Simulation summary

Q: What does DFT-r2SCAN give for YB4 in P4/mbm?
A: The phonon-limited resistivity at 300 K is 19.0 μΩ cm.
In experiments on it, the resistivity is 29 μΩ cm (298 K).

Task: estimate the DFT-r2SCAN result for Th3P4-type La3Se4.
Answer: phonon-limited resistivity at 300 K 350.0 μΩ cm
As measured, it has a resistivity of 360 μΩ cm (cubic, 300 K).

Q: What does DFT-r2SCAN give for Ho2OsGe2 in C2/m?
A: The phonon-limited resistivity at 300 K is 150.0 μΩ cm.

Task: estimate the DFT-r2SCAN result for Hf2PSe2 in R-3m, rhombohedral.
Answer: phonon-limited resistivity at 300 K 51.0 μΩ cm

Task: estimate the DFT-r2SCAN result for YPd2In in Fm-3m.
Answer: phonon-limited resistivity at 300 K 22.0 μΩ cm

Task: estimate the DFT-r2SCAN result for intermetallic LaPdGa in Pnma, orthorhombic.
Answer: phonon-limited resistivity at 300 K 79.0 μΩ cm

Q: What does DFT-r2SCAN give for intermetallic LuCuIn in P-62m, hexagonal?
A: The phonon-limited resistivity at 300 K is 21.0 μΩ cm.

Task: estimate the DFT-r2SCAN result for CsCl-type GaRu.
Answer: phonon-limited resistivity at 300 K 11.0 μΩ cm

Q: What does PBEsol with spin–orbit coupling give for the yttrium copper telluride Y2Cu2Te in P-6m2, hexagonal?
A: The phonon-limited resistivity at 300 K is 43.0 μΩ cm.

Q: What does DFT-r2SCAN give for intermetallic Ca2YAg3 in P4/mmm, tetragonal?
A: The phonon-limited resistivity at 300 K is 18.0 μΩ cm.

Task: estimate the PBEsol with spin–orbit coupling result for the platinum silicide PtSi in Cmcm, orthorhombic.
Answer: phonon-limited resistivity at 300 K 26.0 μΩ cm
In the lab, PtSi (Pnma) shows a resistivity of 30 μΩ cm.

Q: What does DFT-r2SCAN give for intermetallic YRu4Sn6 in I-42m, tetragonal?
A: The phonon-limited resistivity at 300 K is 270.0 μΩ cm.